orthorhombic HoSCl [Pmmn] | r2SCANh | magnetic moment 1.33 μB/atom
hexagonal uranium arsenide [P6_3/mmc], initially NiAs-type | DFT (r2SCAN) (remark: doubtful: the cell isn't fully relaxed) | magnetic moment 1.47 μB/atom